Relaxed structures from a DFT study of C on In's site at the In core of the 30° Shockley partial in InP (F-43m)

They can include metastable forms and reference structures, such as a clean host or a free molecule. Learned potentials proposed many of the starting structures, and made any amorphous part.

The defect in the dipole's cell (CIn287P288, charge +2, net moment 1 μB), relaxed in r2SCAN:
576
Lattice="22.3452 -20.4671 0.9988 21.172 20.4671 -0.9253 0 0 16.707" pbc="T T T"
P 13.006 9.797 -0.41
In 27.539 7.234 -0.255
P 27.515 9.784 -0.257
In 15.43 10.648 -0.283
In 29.917 10.628 -0.342
P 15.462 13.219 -0.263
P 17.894 6.398 -0.23
P 25.14 6.382 -0.197
In 20.313 7.235 -0.195
P 20.284 9.792 -0.211
In 22.698 10.635 -0.206
P 22.699 13.191 -0.167
In 25.106 14.039 -0.201
In 17.89 14.057 -0.182
In 25.209 3.83 -0.138
P 17.951 16.619 -0.095
P 25.127 16.594 -0.117
In 20.38 17.477 -0.065
In 15.866 0.446 0.035
In 22.962 0.42 0.026
P 13.527 -0.478 0.141
In 13.554 -3.034 0.295
In 28.032 -2.957 0.253
P 30.521 -7.216 0.39
P 32.907 -3.73 0.361
In 11.181 -6.569 0.486
In 32.932 -6.325 0.487
P 11.231 -4.053 0.496
P 8.745 -7.297 0.62
In 6.348 -3.012 0.738
In 35.252 -2.808 0.893
P 6.383 -0.447 0.873
In 4.049 0.47 0.993
P 42.901 -0.427 1.087
In 40.506 0.441 1.136
P 4.404 3.005 1.246
In 6.858 3.835 1.306
P 6.921 6.394 1.421
P 35.108 -0.148 1.532
P 9.973 -0.638 1.632
In 35.867 3.764 1.576
P 35.92 6.334 1.575
In 9.36 7.209 1.616
P 11.892 2.924 1.717
In 31.157 7.257 1.687
P 31.144 9.801 1.725
In 11.797 10.676 1.659
P 33.521 2.595 1.829
In 14.302 3.83 1.843
P 14.244 6.39 1.761
P 28.76 6.404 1.825
In 16.666 7.241 1.847
P 16.65 9.803 1.815
In 26.31 10.635 1.839
In 28.796 3.857 1.884
P 21.523 6.385 1.902
In 23.932 7.233 1.893
P 23.903 9.787 1.881
In 19.072 10.644 1.875
P 19.088 13.206 1.911
P 26.306 13.188 1.875
In 21.506 14.052 1.93
P 19.185 2.982 1.953
P 26.419 2.976 1.953
In 21.596 3.83 1.968
P 21.558 16.612 2.02
In 23.972 17.474 1.996
P 24.213 -0.433 2.11
P 31.859 -0.127 2.064
In 12.244 0.411 2.143
In 19.362 0.433 2.135
In 26.61 0.427 2.069
In 21.939 -16.604 2.246
P 16.96 -0.422 2.185
P 19.524 -17.472 2.296
P 22.01 -14.046 2.336
In 24.43 -13.189 2.341
In 21.998 -6.39 2.34
P 21.943 -3.833 2.265
In 17.11 -2.976 2.3
In 24.356 -2.986 2.272
C 33.543 0.737 2.265
In 17.162 -13.238 2.405
P 17.186 -10.675 2.429
P 24.465 -10.625 2.373
In 19.598 -9.805 2.377
In 26.888 -9.766 2.418
P 19.585 -7.246 2.359
P 26.908 -7.191 2.387
In 14.758 -6.403 2.448
P 14.716 -3.847 2.409
P 29.35 -3.71 2.366
In 31.789 -2.785 2.436
In 29.334 -6.31 2.461
In 9.964 -3.104 2.478
P 31.729 -10.677 2.56
In 12.379 -9.822 2.565
P 12.363 -7.275 2.609
P 34.164 -7.207 2.589
In 7.539 -6.444 2.717
In 36.587 -6.354 2.793
P 7.561 -3.891 2.777
In 7.817 0.429 2.803
P 36.633 -3.768 2.865
In 39.098 -2.989 2.995
P 2.942 -0.432 3.095
In 0.551 0.444 3.148
P 39.281 -0.432 3.195
In 36.915 0.451 3.331
P 8.132 2.93 3.378
P 37.135 2.994 3.615
In 10.592 3.726 3.745
P 10.584 6.314 3.726
In 34.774 7.265 3.661
In 32.355 3.907 3.764
P 32.367 6.434 3.757
In 13.001 7.218 3.831
P 13.005 9.797 3.768
In 29.936 10.638 3.828
P 17.885 6.386 3.948
In 27.55 7.25 3.918
P 27.526 9.8 3.918
In 15.425 10.661 3.888
P 15.442 13.236 3.899
P 15.527 2.975 3.969
P 29.992 3.012 3.97
In 17.952 3.827 4.025
In 25.212 3.835 4.037
P 25.151 6.388 3.979
In 20.304 7.233 3.984
P 20.283 9.792 3.965
In 22.698 10.642 3.973
P 22.712 13.202 4.009
In 17.876 14.057 3.998
In 25.123 14.057 3.977
In 30.209 0.466 4.068
P 22.818 2.977 4.064
P 17.928 16.62 4.094
P 25.184 16.619 4.058
In 20.357 17.472 4.116
P 20.607 -0.428 4.21
P 27.834 -0.426 4.164
In 15.667 0.429 4.236
In 23.004 0.428 4.192
P 23.122 -17.468 4.333
In 25.548 -16.607 4.338
In 20.731 -2.981 4.347
In 18.355 -16.595 4.399
P 25.627 -14.048 4.433
In 20.807 -13.188 4.428
P 23.227 -7.225 4.434
In 18.385 -6.39 4.449
P 18.33 -3.835 4.38
P 25.599 -3.823 4.375
In 28.016 -2.972 4.416
P 13.226 -0.434 4.369
P 18.394 -14.045 4.477
In 28.053 -13.202 4.499
P 20.821 -10.633 4.462
P 28.093 -10.636 4.516
In 16.004 -9.8 4.525
In 23.238 -9.784 4.455
P 15.982 -7.25 4.518
In 25.647 -6.382 4.46
P 33.025 -3.737 4.549
In 13.479 -2.985 4.476
P 13.604 -10.666 4.619
In 30.519 -9.79 4.625
P 30.54 -7.207 4.565
In 11.118 -6.362 4.671
In 32.958 -6.33 4.655
P 11.061 -3.771 4.689
P 8.741 -7.274 4.795
In 6.432 -3.002 4.907
In 33.618 0.664 4.919
In 35.472 -2.998 5.01
P 6.72 -0.44 4.997
In 4.273 0.43 5.133
P 42.833 -0.432 5.276
In 40.442 0.441 5.341
P 35.784 -0.475 5.407
P 4.437 2.984 5.41
In 6.88 3.816 5.463
P 6.93 6.382 5.582
In 35.956 3.94 5.677
P 35.98 6.471 5.745
P 33.587 3.056 5.797
In 9.361 7.207 5.783
In 11.793 10.671 5.837
P 11.84 2.889 5.926
P 14.229 6.366 5.943
In 31.162 7.249 5.877
P 31.146 9.797 5.9
In 14.274 3.799 6.032
In 28.787 3.863 6.048
P 28.76 6.408 6.002
In 16.654 7.231 6.021
P 16.642 9.797 5.985
In 26.308 10.63 6.016
P 31.547 -0.367 6.116
P 19.191 2.984 6.127
P 26.415 2.976 6.133
In 21.6 3.832 6.143
P 21.525 6.386 6.078
In 23.934 7.232 6.067
P 23.901 9.786 6.059
In 19.067 10.638 6.051
P 19.086 13.2 6.082
P 26.298 13.182 6.058
In 21.505 14.052 6.102
P 21.561 16.612 6.187
In 23.976 17.481 6.155
P 16.979 -0.43 6.282
P 24.211 -0.43 6.296
In 19.374 0.434 6.268
In 26.611 0.429 6.257
In 21.928 -16.606 6.431
P 21.947 -3.825 6.447
In 24.359 -2.983 6.448
P 19.513 -17.475 6.479
P 22 -14.049 6.511
In 24.418 -13.192 6.519
P 24.45 -10.633 6.547
P 19.594 -7.224 6.542
In 22.007 -6.381 6.519
P 14.717 -3.855 6.534
P 29.281 -3.803 6.528
In 17.109 -2.983 6.454
In 17.218 -13.17 6.579
P 17.211 -10.622 6.612
In 19.621 -9.778 6.558
In 26.873 -9.79 6.597
P 26.876 -7.225 6.561
In 14.764 -6.41 6.604
In 29.299 -6.373 6.636
In 31.699 -2.908 6.551
In 12.105 0.404 6.565
P 31.727 -10.68 6.731
In 12.38 -9.826 6.7
P 12.366 -7.28 6.697
P 34.163 -7.215 6.774
In 7.533 -6.459 6.904
In 9.928 -3.103 6.918
In 36.596 -6.404 7.006
P 7.528 -3.91 6.998
P 36.652 -3.838 7.119
In 39.087 -2.983 7.199
P 2.976 -0.422 7.186
In 7.67 0.442 7.234
In 0.578 0.442 7.268
P 39.242 -0.422 7.433
In 36.86 0.503 7.548
P 8.083 2.963 7.581
P 9.927 -0.628 7.743
P 37.086 3.036 7.758
In 34.77 7.302 7.845
In 10.556 3.743 7.941
In 32.371 3.864 7.916
P 10.571 6.324 7.905
P 32.38 6.416 7.948
P 13.003 9.792 7.945
In 12.993 7.216 8.009
In 29.923 10.623 8.002
P 15.558 2.981 8.143
P 30.006 3.004 8.124
P 17.891 6.403 8.125
In 27.546 7.236 8.099
P 20.28 9.796 8.145
P 27.518 9.785 8.096
In 15.431 10.635 8.074
P 15.461 13.201 8.098
In 30.24 0.471 8.187
P 22.811 2.973 8.243
In 17.969 3.848 8.198
In 25.209 3.828 8.218
P 25.146 6.381 8.156
In 20.312 7.238 8.162
In 22.695 10.638 8.152
P 22.693 13.195 8.191
In 17.886 14.05 8.176
In 25.102 14.041 8.157
P 25.12 16.596 8.241
P 27.851 -0.432 8.344
P 17.953 16.612 8.272
In 20.38 17.476 8.295
P 20.561 -0.423 8.389
In 15.868 0.447 8.391
In 22.968 0.421 8.367
P 23.131 -17.472 8.503
In 25.559 -16.614 8.501
In 20.714 -2.975 8.521
P 13.527 -0.477 8.496
In 18.334 -16.601 8.577
P 25.628 -14.056 8.6
In 20.808 -13.194 8.61
P 20.824 -10.637 8.64
In 23.239 -9.789 8.636
P 23.224 -7.231 8.612
In 18.373 -6.379 8.627
In 25.641 -6.39 8.637
P 18.307 -3.823 8.558
P 25.592 -3.83 8.551
In 13.555 -3.033 8.648
In 28.009 -2.983 8.585
P 18.397 -14.047 8.655
In 28.059 -13.223 8.667
P 28.09 -10.655 8.69
In 15.994 -9.782 8.705
P 15.964 -7.228 8.7
P 30.529 -7.229 8.743
P 32.97 -3.74 8.715
P 13.581 -10.618 8.802
In 30.516 -9.807 8.803
In 11.184 -6.568 8.837
In 32.945 -6.332 8.833
P 11.232 -4.052 8.848
P 8.749 -7.301 8.969
In 6.345 -3.015 9.096
In 35.408 -2.966 9.194
P 6.375 -0.449 9.23
P 42.918 -0.43 9.445
In 4.037 0.465 9.351
In 40.526 0.437 9.502
P 35.655 -0.419 9.619
P 4.397 3 9.603
In 6.852 3.83 9.661
P 6.915 6.388 9.776
In 35.954 3.926 9.876
P 35.979 6.462 9.916
P 9.97 -0.64 9.988
In 9.355 7.201 9.97
In 31.158 7.271 10.044
In 11.79 10.666 10.015
P 11.89 2.923 10.071
P 33.542 3.151 10.055
P 14.242 6.39 10.117
P 31.146 9.813 10.079
In 14.301 3.83 10.198
In 28.813 3.842 10.232
P 28.769 6.393 10.176
In 16.664 7.243 10.206
In 23.939 7.229 10.249
P 16.645 9.806 10.181
P 23.908 9.785 10.235
In 19.068 10.646 10.233
In 26.316 10.633 10.194
P 26.309 13.186 10.228
P 19.189 2.984 10.307
P 26.43 2.972 10.305
In 21.601 3.828 10.325
P 21.529 6.384 10.257
P 19.079 13.208 10.274
In 21.498 14.055 10.289
P 31.304 -0.448 10.375
In 26.594 0.422 10.414
P 21.547 16.615 10.387
In 23.964 17.474 10.357
P 16.969 -0.418 10.54
P 24.2 -0.436 10.459
In 12.243 0.41 10.498
In 19.375 0.434 10.491
In 33.541 0.672 10.473
P 19.517 -17.476 10.649
In 21.932 -16.614 10.603
P 21.939 -3.829 10.616
In 24.35 -2.989 10.621
P 22.004 -14.057 10.69
In 24.422 -13.207 10.695
P 24.445 -10.648 10.726
In 19.619 -9.781 10.73
P 19.591 -7.227 10.712
P 26.859 -7.244 10.738
In 22.003 -6.384 10.692
P 29.239 -3.836 10.709
In 17.114 -2.972 10.654
In 17.216 -13.173 10.753
P 17.209 -10.625 10.781
In 26.866 -9.807 10.77
In 14.761 -6.397 10.803
In 29.278 -6.401 10.811
P 14.719 -3.841 10.763
In 9.965 -3.107 10.832
In 31.659 -2.979 10.752
P 31.723 -10.687 10.914
In 12.383 -9.812 10.924
P 34.158 -7.221 10.949
P 12.365 -7.266 10.964
In 7.546 -6.456 11.073
P 7.564 -3.901 11.131
In 36.592 -6.407 11.178
In 7.814 0.427 11.157
P 36.646 -3.842 11.272
In 39.094 -3.011 11.37
P 2.929 -0.431 11.459
In 0.531 0.438 11.524
P 39.349 -0.458 11.591
In 36.994 0.421 11.687
P 8.131 2.928 11.732
P 37.104 2.984 11.929
In 34.785 7.283 12.023
In 10.59 3.726 12.099
P 10.581 6.313 12.082
P 13.001 9.797 12.126
In 32.341 4.001 12.155
P 32.358 6.513 12.151
In 12.998 7.218 12.187
In 29.948 10.62 12.199
P 15.528 2.974 12.323
P 30.016 2.988 12.318
P 17.886 6.384 12.302
P 25.163 6.38 12.334
In 20.306 7.231 12.337
In 27.564 7.243 12.274
P 20.285 9.79 12.319
P 27.533 9.793 12.273
In 22.7 10.64 12.324
In 15.421 10.66 12.262
P 15.435 13.234 12.299
In 25.125 14.056 12.329
P 22.828 2.974 12.42
In 17.953 3.825 12.379
In 25.226 3.825 12.396
P 22.713 13.2 12.362
In 17.868 14.057 12.367
P 25.186 16.617 12.411
In 30.089 0.429 12.464
P 17.91 16.62 12.482
In 20.341 17.474 12.486
P 27.737 -0.456 12.552
P 20.622 -0.425 12.57
In 15.67 0.428 12.589
In 23.024 0.425 12.561
P 23.109 -17.473 12.696
In 25.539 -16.615 12.697
P 18.334 -3.83 12.736
P 25.566 -3.844 12.731
In 20.737 -2.979 12.704
P 13.229 -0.434 12.722
In 18.334 -16.61 12.753
P 18.393 -14.054 12.829
P 25.619 -14.057 12.791
In 20.804 -13.198 12.785
P 20.815 -10.641 12.817
In 23.231 -9.795 12.811
P 23.211 -7.238 12.79
In 18.389 -6.384 12.805
In 25.628 -6.402 12.815
In 13.481 -2.986 12.831
In 27.979 -3.003 12.767
In 28.047 -13.214 12.856
P 28.084 -10.65 12.872
In 16.011 -9.788 12.882
P 15.985 -7.239 12.875
P 30.524 -7.231 12.919
P 32.974 -3.753 12.894
P 13.61 -10.648 12.98
In 30.512 -9.808 12.983
In 11.121 -6.366 13.03
In 32.941 -6.342 13.01
P 11.063 -3.774 13.043
P 8.747 -7.288 13.155
In 6.435 -3.005 13.258
In 35.425 -3.003 13.365
P 6.72 -0.442 13.35
In 4.273 0.428 13.488
In 33.54 0.648 13.606
P 42.807 -0.43 13.665
P 35.767 -0.472 13.775
In 40.404 0.435 13.765
P 4.438 2.983 13.766
In 6.88 3.817 13.817
P 6.929 6.382 13.94
In 35.958 3.913 14.029
P 35.979 6.449 14.1
In 9.361 7.209 14.14
P 33.564 3.098 14.194
In 11.792 10.68 14.194
P 11.841 2.889 14.279
P 14.229 6.366 14.296
In 31.175 7.224 14.304
P 16.646 9.791 14.347
P 31.151 9.779 14.287
In 14.274 3.799 14.385
In 28.809 3.855 14.398
P 21.527 6.383 14.429
P 28.766 6.4 14.364
In 16.655 7.226 14.377
In 23.937 7.229 14.416
P 23.903 9.783 14.408
In 19.07 10.635 14.405
In 26.311 10.627 14.367
P 19.091 13.196 14.439
P 26.301 13.179 14.409
P 31.431 -0.401 14.525
P 19.193 2.981 14.479
P 26.433 2.971 14.495
In 21.603 3.828 14.495
In 21.509 14.05 14.455
P 21.566 16.609 14.541
In 23.98 17.481 14.508
P 16.981 -0.432 14.636
In 19.378 0.431 14.623
P 24.227 -0.429 14.682
In 26.633 0.425 14.679
P 19.487 -17.479 14.845
In 21.909 -16.613 14.792
P 21.948 -3.826 14.808
In 17.109 -2.985 14.811
In 24.361 -2.983 14.814
P 21.989 -14.056 14.872
In 17.213 -13.179 14.929
In 24.409 -13.199 14.876
P 24.441 -10.64 14.904
In 19.619 -9.782 14.912
P 19.593 -7.228 14.899
P 26.861 -7.236 14.916
In 22.006 -6.383 14.878
P 14.717 -3.858 14.89
P 29.241 -3.823 14.881
In 31.649 -2.938 14.9
In 12.106 0.404 14.918
P 17.208 -10.63 14.967
In 26.864 -9.799 14.951
In 14.764 -6.413 14.963
In 29.282 -6.389 14.984
P 31.726 -10.678 15.092
In 12.381 -9.836 15.067
P 12.366 -7.288 15.058
P 34.153 -7.203 15.135
In 7.535 -6.461 15.257
P 7.531 -3.913 15.349
In 9.929 -3.104 15.271
In 36.569 -6.346 15.386
P 36.574 -3.757 15.535
P 2.979 -0.423 15.543
In 39.035 -2.964 15.57
In 0.583 0.441 15.63
In 7.675 0.444 15.583
P 39.102 -0.401 15.849
P 8.087 2.965 15.933
In 36.651 0.499 16.03
P 9.93 -0.629 16.094
P 37.05 3.018 16.139
In 34.762 7.253 16.212
In 10.559 3.746 16.295
P 10.574 6.327 16.259
In 32.419 3.706 16.401
P 32.401 6.299 16.364
In 12.996 7.22 16.362
P 15.557 2.98 16.495
P 29.998 3.012 16.497
In 17.969 3.844 16.55
P 22.812 2.972 16.597
P 20.557 -0.427 16.749
In 30.373 0.504 16.676
P 27.954 -0.405 16.76
P 23.133 -17.471 16.856
In 18.31 -16.613 16.948
In 25.559 -16.61 16.854
P 18.305 -3.831 16.915
P 25.614 -3.816 16.915
In 20.712 -2.98 16.88
P 18.378 -14.059 17.012
P 25.63 -14.052 16.954
In 20.794 -13.198 16.969
In 28.059 -13.217 17.023
P 20.82 -10.641 16.997
P 28.09 -10.648 17.046
In 23.237 -9.787 16.993
P 23.232 -7.227 16.97
In 18.368 -6.389 16.984
In 25.651 -6.378 16.998
In 15.986 -9.803 17.063
P 15.96 -7.246 17.057
P 13.578 -10.66 17.162
In 30.513 -9.798 17.161
